Calculated properties

Task: estimate the G0W0@r²SCAN result for Ga2InAu2 (space group #164).
Answer: lifetime of electrons at 2 eV by G0W0 11.7 fs, inelastic mean free path of electrons at 2 eV by G0W0 13.0 nm, inelastic mean free path of electrons at 5 eV by G0W0 2.5 nm, lifetime of holes at 2 eV by G0W0 10.6 fs and inelastic mean free path of holes at 2 eV by G0W0 11.1 nm

Q: What does G0W0@r²SCAN give for Ni3SrS3 (space group #176)?
A: The lifetime of electrons at 2 eV by G0W0 is 2.57 fs, the inelastic mean free path of electrons at 2 eV by G0W0 is 1.0 nm, the inelastic mean free path of electrons at 5 eV by G0W0 is 1.0 nm, the lifetime of holes at 2 eV by G0W0 is 1.6 fs and the inelastic mean free path of holes at 2 eV by G0W0 is 0.1 nm.

Task: estimate the G0W0@r²SCAN result for Hf2BN (space group #63).
Answer: lifetime of electrons at 2 eV by G0W0 6.8 fs, inelastic mean free path of electrons at 2 eV by G0W0 4.4 nm, inelastic mean free path of electrons at 5 eV by G0W0 0.9 nm, lifetime of holes at 2 eV by G0W0 9.5 fs and inelastic mean free path of holes at 2 eV by G0W0 3.31 nm

Q: What does G0W0@r²SCAN give for Ti2B3 (space group #63)?
A: The lifetime of electrons at 2 eV by G0W0 is 10.54 fs, the inelastic mean free path of electrons at 2 eV by G0W0 is 4.2 nm, the inelastic mean free path of electrons at 5 eV by G0W0 is 0.5 nm, the lifetime of holes at 2 eV by G0W0 is 8.7 fs and the inelastic mean free path of holes at 2 eV by G0W0 is 2.8 nm.

Q: What does G0W0@r²SCAN give for Nb3Al3C (space group Fd-3m)?
A: The lifetime of electrons at 2 eV by G0W0 is 8.2 fs, the inelastic mean free path of electrons at 2 eV by G0W0 is 1.8 nm, the inelastic mean free path of electrons at 5 eV by G0W0 is 0.4 nm, the lifetime of holes at 2 eV by G0W0 is 6.7 fs and the inelastic mean free path of holes at 2 eV by G0W0 is 1.2 nm.

Task: estimate the G0W0@r²SCAN result for ZrSi2-type LuGe2.
Answer: lifetime of electrons at 2 eV by G0W0 13.9 fs, inelastic mean free path of electrons at 2 eV by G0W0 10.7 nm, inelastic mean free path of electrons at 5 eV by G0W0 1.6 nm, lifetime of holes at 2 eV by G0W0 5.3 fs and inelastic mean free path of holes at 2 eV by G0W0 3.3 nm

Task: estimate the G0W0@r²SCAN result for Pd2Ti3 (space group #139) (start: r²SCAN).
Answer: lifetime of electrons at 2 eV by G0W0 3.3 fs, inelastic mean free path of electrons at 2 eV by G0W0 0.6 nm, lifetime of holes at 2 eV by G0W0 3.7 fs, inelastic mean free path of holes at 2 eV by G0W0 1.8 nm and inelastic mean free path of electrons at 5 eV by G0W0 0.5 nm

Q: What does G0W0@r²SCAN give for Be2NbZr (space group #38) (start: r²SCAN)?
A: The lifetime of electrons at 2 eV by G0W0 is 4.1 fs, the inelastic mean free path of electrons at 2 eV by G0W0 is 1.8 nm, the lifetime of holes at 2 eV by G0W0 is 1.6 fs, the inelastic mean free path of holes at 2 eV by G0W0 is 0.6 nm and the inelastic mean free path of electrons at 5 eV by G0W0 is 0.5 nm.

Q: What does G0W0@r²SCAN give for Zn2Pd2Sr (space group #139)?
A: The lifetime of electrons at 2 eV by G0W0 is 6.5 fs, the inelastic mean free path of electrons at 2 eV by G0W0 is 5.0 nm, the inelastic mean free path of electrons at 5 eV by G0W0 is 1.2 nm, the lifetime of holes at 2 eV by G0W0 is 11.7 fs and the inelastic mean free path of holes at 2 eV by G0W0 is 2.1 nm.

Q: What does G0W0@r²SCAN give for Mg2ScGe2 (space group #164)?
A: The lifetime of electrons at 2 eV by G0W0 is 10.8 fs, the inelastic mean free path of electrons at 2 eV by G0W0 is 2.9 nm, the inelastic mean free path of electrons at 5 eV by G0W0 is 1.2 nm, the lifetime of holes at 2 eV by G0W0 is 2.5 fs and the inelastic mean free path of holes at 2 eV by G0W0 is 1.5 nm.

Q: What does G0W0@r²SCAN give for GaPt2Mg2 (space group #71)?
A: The lifetime of electrons at 2 eV by G0W0 is 7.1 fs, the inelastic mean free path of electrons at 2 eV by G0W0 is 6.4 nm, the inelastic mean free path of electrons at 5 eV by G0W0 is 2.3 nm, the lifetime of holes at 2 eV by G0W0 is 12.4 fs and the inelastic mean free path of holes at 2 eV by G0W0 is 5.6 nm.

Task: estimate the G0W0@r²SCAN result for In3Te2Se2 (space group #12).
Answer: lifetime of electrons at 2 eV by G0W0 5.5 fs, inelastic mean free path of electrons at 2 eV by G0W0 2.3 nm, inelastic mean free path of electrons at 5 eV by G0W0 1.71 nm, lifetime of holes at 2 eV by G0W0 7.3 fs and inelastic mean free path of holes at 2 eV by G0W0 3.5 nm

Task: estimate the G0W0@r²SCAN result for InPd2Se3 (space group #164).
Answer: lifetime of electrons at 2 eV by G0W0 7.3 fs, inelastic mean free path of electrons at 2 eV by G0W0 2.25 nm, inelastic mean free path of electrons at 5 eV by G0W0 0.9 nm, lifetime of holes at 2 eV by G0W0 8.7 fs and inelastic mean free path of holes at 2 eV by G0W0 2.1 nm

Q: What does G0W0@r²SCAN give for In3Se2S2 (space group #12)?
A: The lifetime of electrons at 2 eV by G0W0 is 4.2 fs, the inelastic mean free path of electrons at 2 eV by G0W0 is 1.8 nm, the inelastic mean free path of electrons at 5 eV by G0W0 is 1.2 nm, the lifetime of holes at 2 eV by G0W0 is 11.2 fs and the inelastic mean free path of holes at 2 eV by G0W0 is 3.5 nm.

Q: What does G0W0@r²SCAN give for Zn2PdMg (space group #139)?
A: The lifetime of electrons at 2 eV by G0W0 is 16.1 fs, the inelastic mean free path of electrons at 2 eV by G0W0 is 18.2 nm, the inelastic mean free path of electrons at 5 eV by G0W0 is 3.8 nm, the lifetime of holes at 2 eV by G0W0 is 12.2 fs and the inelastic mean free path of holes at 2 eV by G0W0 is 6.9 nm.

Task: estimate the G0W0@r²SCAN result for L12 Rh3Ti.
Answer: lifetime of electrons at 2 eV by G0W0 11.7 fs, inelastic mean free path of electrons at 2 eV by G0W0 3.2 nm, inelastic mean free path of electrons at 5 eV by G0W0 1.1 nm, lifetime of holes at 2 eV by G0W0 4.3 fs and inelastic mean free path of holes at 2 eV by G0W0 1.3 nm

Q: What does G0W0@r²SCAN give for molybdenum(IV) telluride (space group #11)?
A: The lifetime of electrons at 2 eV by G0W0 is 7.6 fs, the inelastic mean free path of electrons at 2 eV by G0W0 is 1.5 nm, the inelastic mean free path of electrons at 5 eV by G0W0 is 1.3 nm, the lifetime of holes at 2 eV by G0W0 is 6.3 fs and the inelastic mean free path of holes at 2 eV by G0W0 is 1.4 nm.

Task: estimate the G0W0@r²SCAN result for AlPdSc2 (space group #225).
Answer: lifetime of electrons at 2 eV by G0W0 3.8 fs, inelastic mean free path of electrons at 2 eV by G0W0 1.1 nm, inelastic mean free path of electrons at 5 eV by G0W0 0.4 nm, lifetime of holes at 2 eV by G0W0 3.4 fs and inelastic mean free path of holes at 2 eV by G0W0 1.8 nm

Q: What does G0W0@r²SCAN give for Sn2InNi3 (space group #191)?
A: The lifetime of electrons at 2 eV by G0W0 is 7.9 fs, the inelastic mean free path of electrons at 2 eV by G0W0 is 6.7 nm, the inelastic mean free path of electrons at 5 eV by G0W0 is 2.3 nm, the lifetime of holes at 2 eV by G0W0 is 4.8 fs and the inelastic mean free path of holes at 2 eV by G0W0 is 0.6 nm.

Q: What does G0W0@r²SCAN give for scandium monosilicide (space group #62)?
A: The lifetime of electrons at 2 eV by G0W0 is 5.9 fs, the inelastic mean free path of electrons at 2 eV by G0W0 is 2.03 nm, the inelastic mean free path of electrons at 5 eV by G0W0 is 0.4 nm, the lifetime of holes at 2 eV by G0W0 is 7.1 fs and the inelastic mean free path of holes at 2 eV by G0W0 is 2.3 nm.

Task: estimate the G0W0@r²SCAN result for atokite (SnPd3).
Answer: lifetime of electrons at 2 eV by G0W0 14.8 fs, inelastic mean free path of electrons at 2 eV by G0W0 15.8 nm, inelastic mean free path of electrons at 5 eV by G0W0 2.95 nm, lifetime of holes at 2 eV by G0W0 4.8 fs and inelastic mean free path of holes at 2 eV by G0W0 1.0 nm

Q: What does G0W0@r²SCAN give for YHf3N4 (space group P63/mmc)?
A: The lifetime of electrons at 2 eV by G0W0 is 6.5 fs, the inelastic mean free path of electrons at 2 eV by G0W0 is 4.1 nm, the inelastic mean free path of electrons at 5 eV by G0W0 is 0.8 nm, the lifetime of holes at 2 eV by G0W0 is 4.6 fs and the inelastic mean free path of holes at 2 eV by G0W0 is 3.27 nm.

Task: estimate the G0W0@r²SCAN result for Ga2ZnPt2 (space group #164).
Answer: lifetime of electrons at 2 eV by G0W0 16.8 fs, inelastic mean free path of electrons at 2 eV by G0W0 13.7 nm, inelastic mean free path of electrons at 5 eV by G0W0 3.3 nm, lifetime of holes at 2 eV by G0W0 11.2 fs and inelastic mean free path of holes at 2 eV by G0W0 4.2 nm

Task: estimate the G0W0@r²SCAN result for CsCl-type AlIr.
Answer: lifetime of electrons at 2 eV by G0W0 6.2 fs, inelastic mean free path of electrons at 2 eV by G0W0 6.7 nm, inelastic mean free path of electrons at 5 eV by G0W0 3.9 nm, lifetime of holes at 2 eV by G0W0 16.4 fs and inelastic mean free path of holes at 2 eV by G0W0 12.1 nm

Q: What does G0W0@r²SCAN give for L12 Pd3Fe (start: r²SCAN)?
A: The lifetime of electrons at 2 eV by G0W0 is 3.0 fs, the inelastic mean free path of electrons at 2 eV by G0W0 is 2.9 nm, the lifetime of holes at 2 eV by G0W0 is 4.0 fs, the inelastic mean free path of holes at 2 eV by G0W0 is 1.1 nm, the inelastic mean free path of electrons at 5 eV by G0W0 is 1.7 nm and the ratio of majority to minority electrons' paths at 2 eV by G0W0 is 7.6.

Q: What does G0W0@r²SCAN give for RhCaAs2 (space group #62)?
A: The lifetime of electrons at 2 eV by G0W0 is 5.07 fs, the inelastic mean free path of electrons at 2 eV by G0W0 is 4.2 nm, the inelastic mean free path of electrons at 5 eV by G0W0 is 0.7 nm, the lifetime of holes at 2 eV by G0W0 is 7.0 fs and the inelastic mean free path of holes at 2 eV by G0W0 is 2.3 nm.

Q: What does G0W0@r²SCAN give for TiScN2 (space group #166)?
A: The lifetime of electrons at 2 eV by G0W0 is 2.5 fs, the inelastic mean free path of electrons at 2 eV by G0W0 is 0.6 nm, the inelastic mean free path of electrons at 5 eV by G0W0 is 0.5 nm, the lifetime of holes at 2 eV by G0W0 is 7.1 fs and the inelastic mean free path of holes at 2 eV by G0W0 is 4.2 nm.

Task: estimate the G0W0@r²SCAN result for Re2N (space group #194).
Answer: lifetime of electrons at 2 eV by G0W0 7.4 fs, inelastic mean free path of electrons at 2 eV by G0W0 2.6 nm, inelastic mean free path of electrons at 5 eV by G0W0 1.2 nm, lifetime of holes at 2 eV by G0W0 14.4 fs and inelastic mean free path of holes at 2 eV by G0W0 6.89 nm

Task: estimate the G0W0@r²SCAN result for ditantalum silicide (space group #140).
Answer: lifetime of electrons at 2 eV by G0W0 7.1 fs, inelastic mean free path of electrons at 2 eV by G0W0 3.9 nm, inelastic mean free path of electrons at 5 eV by G0W0 0.6 nm, lifetime of holes at 2 eV by G0W0 7.3 fs and inelastic mean free path of holes at 2 eV by G0W0 2.1 nm

Task: estimate the G0W0@r²SCAN result for GaNi4Ge3 (space group #26).
Answer: lifetime of electrons at 2 eV by G0W0 9.2 fs, inelastic mean free path of electrons at 2 eV by G0W0 5.6 nm, inelastic mean free path of electrons at 5 eV by G0W0 1.6 nm, lifetime of holes at 2 eV by G0W0 5.5 fs and inelastic mean free path of holes at 2 eV by G0W0 0.5 nm

Task: estimate the G0W0@r²SCAN result for Sc2SbTe (space group P-6m2).
Answer: lifetime of electrons at 2 eV by G0W0 2.1 fs, inelastic mean free path of electrons at 2 eV by G0W0 0.4 nm, inelastic mean free path of electrons at 5 eV by G0W0 0.7 nm, lifetime of holes at 2 eV by G0W0 9.5 fs and inelastic mean free path of holes at 2 eV by G0W0 3.6 nm

Task: estimate the G0W0@r²SCAN result for Rh2Mo (space group #62).
Answer: lifetime of electrons at 2 eV by G0W0 7.0 fs, inelastic mean free path of electrons at 2 eV by G0W0 1.66 nm, inelastic mean free path of electrons at 5 eV by G0W0 1.6 nm, lifetime of holes at 2 eV by G0W0 7.6 fs and inelastic mean free path of holes at 2 eV by G0W0 1.4 nm